Computed values

Crystal & Space group & Case & Method & Remark & Result \\
\hline
gaseous SnF(OH) & - & name: fluoro(hydroxo)tin & ωB97M-V//ωB97X-D3(BJ) & - & cation relaxation energy (E_relaxed − E_neutral geometry) -0.40 eV; ΔE for anion relaxation from the neutral equilibrium structure -0.16 eV \\
low-density amorphous InGaZnO4 (5.24 g/cm³) & - & O atom (bonded to 3 In; to 4 In without the defect; 3.01 Å from the defect) at an O vacancy holding one H (charge -1; as H on metal; the missing O was bonded to 2 In and 1 Ga; nearest metals Ga at 1.8 Å, In at 2.2 Å, In at 2.5 Å, Ga at 3.2 Å and In at 3.5 Å) & LAK on r2SCAN geometries & such values missed their lab check; a learned potential made the glass; metals trap two of the electrons, and in HSE06 such forms are almost never as stable as charge +1; includes a lasting rearrangement of the glass & ¹⁷O quadrupole coupling constant (C_Q) 4.98 MHz \\
capacitor at V = 0 (film: wurtzite Al0.67Sc0.33N (0001), both electrodes: CoSi2 (111) with Si termination) & - & 8 cation planes thick, ordered alloy with zigzag chains of the rarer cation, fluorite-type CoSi2 strained to fit the film, abrupt single-domain model & PBEsol with a finer k-mesh on r2SCAN+rVV10 geometries & the same calculation in r2SCAN+rVV10 missed its lab check; an electrode reconstructed; includes any change in the interface's bonding & Φ_n(P away from electrode) − Φ_n(P toward electrode) -0.16 eV \\
a Si vacancy near the interface of SiO2 on Si(001) (model 3) & - & 4.8 Å into the Si from interface 2, at a site bonded to 4 Si & DFT-r2SCAN & one site in one model; a nearby site is lower; a lower state of another sort isn't counted; the defect moves or rebonds away from this site; the carrier is trapped on other atoms nearby; not converged with the cell's size; the same calculation in HSE06 missed its lab check & U_eff (q = -1) 0.87 eV \\
polar o-phase (Pca21) Hf0.5Zr0.5O2 (011) film with 8 layers of metal ions and vacuum on both sides & - & polar axis c, Hf and Zr in alternate planes, with 1 × (O replaced by NH) on each face per 37 Å² cell, faces named by its polarization as cut & r2SCAN+rVV10 & not checked against measurements & bulk energy of the parent phase with respect to monoclinic P21/c bulk 38.7 meV per cation \\
the gas-phase dissociative electron attachment e⁻ + SiFBr → SiF + Br⁻ & - & - & CCSD(T)//ωB97X-D3(BJ) & not checked against measurements & reaction threshold energy from thermochemistry at 0 K 0.61 eV \\
In_Mo defect 0.6 Å beneath the Si-terminated (110) surface of Mo3Si & - & - & rev-vdW-DF2 & - & height h of In above the top atoms of the bare surface -0.08 angstrom; shift of In from its lattice site 0.52 angstrom; shortest d(In–Si) 2.66 angstrom; shortest d(In–Mo) 2.95 angstrom; Bader charge of the indium atom 0.35 e; maximum atomic displacement d_max in the host 0.15 angstrom \\
amorphous SiO2 terminated with free OH groups at 1.4 per nm² & - & etch step (*O)2SiF2 + HCl(g) → (*O)SiClF2 + *OH (HCl breaking the Si-O back bond; once the site has reacted with 1 HF), fourfold-coordinated Si, initially 1.58/1.58 Å from its F neighbors and 1.59/1.60 Å from its O neighbors, 1.60 Å bond dissociates, 1.45 nm² simulation cell & HSE06-D3(BJ)//r2SCAN+rVV10 & not checked against measurements; one patch of a glass that a learned potential made; one site of one small amorphous model; the surface is metastable, as it has a lower form & adsorption energy ΔE_ads of the unreacted species (more negative = more strongly bound) -0.34 eV; product energy minus the sum of the isolated reactant energies 0.15 eV; reaction energy E_rxn of product formation at the best site located, referenced to infinitely separated reactants -0.11 eV \\
surface reaction Co(CO)(NO)(ads) → Co(NO)(ads) + CO(ads) on Co/Si-terminated CoSi(100) with preadsorbed Si at a coverage of 15.4 nm⁻² & - & cell cross-section 1.17 nm^2 & harmonic transition-state theory on RPBE//rev-vdW-DF2 & the surface itself rearranges & lg(k_rev/s⁻¹) at 300 °C, site-normalised, unit coverages 9.2 \\
the reaction Ta(CH3)3Cl2* + AlH2* → Ta(CH3)3Cl* + AlH2Cl* on Al-terminated Al3Ta(110) & - & - & r2SCAN+rVV10//rev-vdW-DF2 & this method puts whole depositions too far uphill; an adsorbed state has a lower form, perhaps behind a barrier & reaction energy with each species adsorbed separately -2.50 eV \\
adsorbed Si(CH3)3(N(C(CH3)(NCH3))(CH3)) on the Ru(0001) surface & - & - & detailed balance with unit sticking on r2SCAN+rVV10//rev-vdW-DF2 & the same calculation in rev-vdW-DF2 missed its lab check on binding energies & log10(k_d/s⁻¹) for desorption at 200 °C -4.4; log10(k_d/s⁻¹) for desorption at 300 °C 0.2; log10(k_d/s⁻¹) for desorption at 400 °C 3.4 \\
amorphous indium gallium zinc oxide with an atomic ratio of In:Ga:Zn = 2:2:1 & - & O atom (bonded to 2 In and 1 Ga; 2.93 Å from the defect) at interstitial H (charge -1; as a hydroxyl; nearest metals Zn at 2.5 Å, In at 2.7 Å, Zn at 2.7 Å, In at 3.0 Å and Ga at 3.1 Å) & DFT-r2SCAN & not checked against measurements; a learned potential made the glass; metals trap two of the electrons, and in HSE06 such forms are almost never as stable as charge +1; without the cell's charged background, about 0.2 eV higher per unit of positive charge; with the core hole its sign may differ & O 1s binding energy shift without final-state effects, relative to the O average in the defect-free film 0.15 eV; initial-state ΔBE(O 1s) vs. the same atom without the defect -0.14 eV \\
thermal ALD of Mo on Mo(321) from Mo(N(CH3)2)4, then Al(CH3)3 & - & doses: 10 Pa for 2 s then 100 Pa for 10 s, with 5 s purges & a mean-field microkinetic model on r2SCAN+rVV10//rev-vdW-DF2 (worse than guessing on published processes) & this model missed its lab check; every site acts as a step edge in the model; the model has no sink for the precursor's carbon, so any that stays limits growth; saturation is unsure, as dense layers rebuild the surface; no growth of Mo, with solid AlN favoured; that may be false, as this functional puts deposition too far uphill & net growth per cycle (GPC) of Mo at 200 °C 0.00 atoms/nm² \\
α-alumina & - & C-on-O substitution, charge +1, spin 1/2, about C1 symmetry, nucleus: O with 1 C at 1.56 Å and 3 Al at 1.86 to 2.06 Å, 1.56 Å from the atom with the most spin & r2SCAN on HSE06 geometries & this charge is never the stable one; in a test radical the isotropic part was over 25% off the all-electron value & Fermi contact hyperfine coupling a_iso of ¹⁷O -10.9 MHz; oxygen-17 anisotropic hyperfine constant b, defined by A∥ = a + 2b -5.85 MHz \\
H-passivated Si(111), one H per top Si & - & reaction Si-H* + HfCl4 → Si-HfCl3* + HCl (ligand exchange on a hydrogen-ended surface), periodic surface cell, 1.15 nm² & RPBE//r2SCAN+rVV10 & not checked against measurements & E_ads of the unreacted molecule (negative = bound) 0.30 eV; ΔE_rxn from the separated reactants to the separated products 1.92 eV; energy of reaction from isolated reactants to adsorbed products, before any product desorbs 2.27 eV; product desorption energy -0.35 eV \\
β-ZrF4(100) slab with one ZrF4 unit added & - & reaction Zr* + TMEDA(g) → Zr(TMEDA)* (TMEDA = tetramethylethylenediamine) at the added Zr atom (originally bonded to 6 F), 1.54 nm^2 surface supercell & rev-vdW-DF2//r2SCAN+rVV10 & not checked against measurements & reaction energy of ligand uptake -2.38 eV \\
AlMe3 adsorbed on Si0.5Ge0.5(100), with OH on each dimer's Si and H on its Ge, on alternate sides of the row & - & coverage 0.82 per nm², intact & RPA@PBEsol//r2SCAN+rVV10 & not checked against measurements; one random arrangement of the alloy; counts from the monomer, though the vapour can be largely dimers; at best metastable, as a reacted form is lower in r2SCAN+rVV10 & ΔE_ads (negative means binding) -1.21 eV \\
amorphous Si3N4 network & - & reaction Si-N + H2 → Si-H + H-N of one molecule with one Si-N bond, one 1.66 Å bond screened for low saddle-point and product energies, nearest neighbours 4 N for the attacked Si and 2 Si for the leaving N, whose bond angle is 113° & r2SCAN+rVV10 & not checked against measurements; a learned potential made the glass & insertion energy of the intact molecule from the gas phase to a site beside the bond in the empty glass 1.61 eV \\
the aqueous reaction H2O + Si(OH)3(OBF(OH)) → BF(OH)2 + Si(OH)4 & - & undissociated molecules at 1 mol/L in pure water, no explicit solvent & PBE0-D3(BJ)/SMD//B3LYP-D4 & checked against only a few measurements & Gibbs free energy of reaction at 25 °C -11.1 kJ mol⁻¹ \\
clean TiN(100) & - & MoOF4 adsorbed on a full inhibitor layer of aniline (bound by aniline → C6H6N* + ½ H2; 4.5 per nm²), simulation cell cross-section 1.78 nm² & optB88-vdW//r2SCAN+rVV10 & not checked against measurements; the adsorbed precursor is ionized, so this holds only at about one per cell & molecular E_ads, negative for exothermic adsorption -0.89 eV \\
amorphous indium gallium zinc oxide with an atomic ratio of In:Ga:Zn = 4:2:3 & - & In atom (neighbours O at 2.13, 2.20, 2.21, 2.26, 2.26 and 2.33 Å; nearest metal Zn at 3.10 Å; 4.94 Å from the defect) at an O vacancy (charge +1; the missing O was bonded to 3 In and 1 Zn; nearest metals Zn at 2.0 Å, In at 2.1 Å, In at 2.5 Å, In at 3.0 Å and Zn at 3.6 Å) & HSE06 on r2SCAN geometries & a learned potential made the glass; it may ionize in a larger cell; this form is never the stable one in HSE06 & s-orbital spin population in the atom's PAW sphere 0.007 electrons; p-projected spin density integrated over the atomic PAW sphere 0.004 electrons; n_d↑ − n_d↓ in the atom's PAW sphere 0.001 electrons \\
clean NiAl(110) & - & surface Al atom (bonded to 6 Ni and 2 Al, and to O of the adsorbate; 0.2 Å above the adsorbate-free surface's top heavy atom) beside intact adsorbed EtOH, at a coverage of 1.08/nm² & RPBE ΔSCF on r2SCAN+rVV10 geometries & its lab check passed, but had no case like this & Al 2p3/2 relative binding energy (substrate line set to zero) 0.43 eV \\
gas-phase reaction InMe2(OMe) → InMe(OMe) + Me & - & - & a collision-limit estimate on CCSD(T)//PBE0-D3(BJ) & not checked against measurements & log10 of an upper bound on the high-pressure rate constant in s⁻¹ at 200 °C -10.2; log10 of an upper bound on the high-pressure rate constant in s⁻¹ at 300 °C -5.2; log10 of an upper bound on the high-pressure rate constant in s⁻¹ at 400 °C -1.7 \\
hafnium oxide & Pca2_1 & Ti–C complex (Ti_Hf–C_O), energetically preferred configuration in each charge state & DFT-HSE06 & not checked against measurements & ΔE_form at ε_vol = -1.5% (hydrostatic), q = -2, E_F at VBM 88 meV; ΔE_form at ε_vol = +1.5% (hydrostatic), q = -2, E_F at VBM -97 meV; change in defect formation energy at -2% biaxial strain in the (001) plane for charge state -2, with the Fermi level at the VBM 14 meV; change in defect formation energy at +2% biaxial strain in the (001) plane for charge state -2, with the Fermi level at the VBM -164 meV; formation energy relative to the unstrained crystal at -1% strain under [100] uniaxial stress, charge -2, Fermi energy at the valence band edge -16 meV; formation energy relative to the unstrained crystal at +1% strain under [100] uniaxial stress, charge -2, Fermi energy at the valence band edge 2 meV \\
amorphous Si4O5N2 & - & one triplet O2 molecule, at one cell's lowest site, centred 2.67 Å from the nearest atom of the undisturbed glass, closest contact O to O 2.77 Å & r2SCAN+rVV10 & not checked against measurements; a learned potential made the glass; the search can miss sites where the gas takes an electron or reacts & dissolution energy (referenced to the free gas, negative if favorable) -0.25 eV; solution-energy zero-point correction ΔE_ZPE 0.04 eV \\
clean TiC(100) & - & reaction BuSH → SBu* + H* (by S-H scission; BuSH = butanethiol), simulation cell cross-section 1.21 nm² & rev-vdW-DF2//r2SCAN+rVV10 & not checked against measurements & ΔE, separated reactants → adsorbed products, annealed surface -1.55 eV \\
gaseous AlH2(NMe2) & - & name: (dimethylamido)dihydridoaluminium & ωB97M-V without VV10//ωB97X-D3(BJ) & not checked against measurements & average static electronic dipole polarizability 9.67 Å^3 \\
tetragonal (P42/nmc) ZrO2 with Al on 12.5% of the cation sites, Ti on 6.25% of the cation sites and compensating vacancies on 3.12% of the O sites & - & stress-free, one quasi-random Zr26Al4Ti2O62 cell & r2SCAN+rVV10 & the tetragonal cell is distorted, and is tetragonal only on average & density 5.586 g/cm3; effective frequency of the polar lattice vibrations 256 cm⁻¹ \\
amorphous In-Ga oxide (In:Ga = 1:1) & - & O atom (bonded to 4 In; 3.27 Å from the defect) at interstitial H (charge +1; as a hydroxyl; nearest metals In at 2.7 Å, Ga at 2.7 Å, In at 2.7 Å, Ga at 2.8 Å and In at 2.9 Å) & DFT-r2SCAN & not checked against measurements; a learned potential made the glass; includes a lasting rearrangement of the glass; without the cell's charged background, about 0.2 eV higher per unit of positive charge; with the core hole its sign may differ & O 1s binding energy shift without final-state effects, relative to the O average in the defect-free film 0.32 eV; initial-state ΔBE(O 1s) vs. the same atom without the defect 0.10 eV \\
a (111) superlattice of perovskite SrTiO3 and SrSnO3 & - & 2 and 2 cation planes in turn, stress-free, space group Pc, pseudocubic axes a ≤ b ≤ c & DFT-PBEsol & not checked against measurements; omits the quantum motion that keeps real SrTiO3 non-polar & avg. Ti polar shift ∥ a 0.005 angstrom; b component of the average Ti polar displacement 0.001 angstrom; average Ti polar off-centering along c 0.001 angstrom; ionic polarization P_ion (nominal charges) 0.7 μC/cm² \\
clean W(110) surface & - & reaction [CHO2]* + Hf(NMe2)4 → NMe2* + [CHO2]Hf(NMe2)3* (Hf(NMe2)4 = tetrakis(dimethylamido)hafnium) at a full inhibitor layer of HCOOH (bound by HCOOH → CHO2* + ½ H2; 7.4 per nm²), in-plane cell area 1.48 nm², pressure of the gas 10 Pa & transition-state theory on r2SCAN+rVV10 & not checked against measurements; from a constrained structure, not a true saddle; the final products' energy is unknown; with estimated vibrations & log₁₀ of the net reaction rate per surface site (s⁻¹) at 150 °C, side reactions ignored -52.1; log₁₀ of the net reaction rate per surface site (s⁻¹) at 250 °C, side reactions ignored -43.5; log₁₀ of the net reaction rate per surface site (s⁻¹) at 350 °C, side reactions ignored -37.6 \\
gaseous InMe(PH3) & - & name: methyl(phosphine)indium & ωB97M-V//ωB97X-D3(BJ) & not checked against measurements & vertical ionization potential 7.16 eV; adiabatic ionisation energy 6.86 eV \\